Computed values

| formula | space group | system | functional | calculated lowest direct bandgap [eV] |
|---|---|---|---|---|
| In2PSb | R3m, rhombohedral | (11-20) surface, 6.6 Å thick layer | PBE | 0.564 |